DFT results

AlN (P63mc), recoiling Al atom, wurtzite structure, bonded to 4 N, 192-atom cell at 0 K, kicked about 3° off [000-1], 69° from pointing at a bonded neighbour, on a line that passes 0.2 Å from the N atom 3.1 Å ahead, one trajectory after a recoil of 106 eV | r²SCAN molecular dynamics | E_pot(t = 405.61 fs) − E_pot(perfect crystal): 26.79 eV
Sb2Te3, recoiling Te atom, tetradymite structure, bonded to 6 Sb, 140-atom cell at 0 K, at r2SCAN+rVV10's lattice, kicked along [0.09 0.91 -1 -0.23], 41° from pointing at a bonded neighbour, on a line that passes 0.9 Å from the Te atom 4.3 Å ahead, one trajectory after a recoil of 17.2 eV | r²SCAN molecular dynamics | E_pot(t = 80.01 fs) − E_pot(perfect crystal): 7.16 eV | E_pot(t = 119.78 fs) − E_pot(perfect crystal): 8.86 eV | E_pot(t = 180.48 fs) − E_pot(perfect crystal): 12.49 eV | E_pot(t = 262.98 fs) − E_pot(perfect crystal): 11.26 eV | E_pot(t = 397.98 fs) − E_pot(perfect crystal): 11.15 eV | E_pot(t = 592.98 fs) − E_pot(perfect crystal): 9.88 eV